Computed values

rhombohedral MnSe in R-3m, chlorine atom occupying a selenium lattice site, 1 in 14; MACE-MPA-0 (machine-learned potential); ΔE_sub: -0.02 eV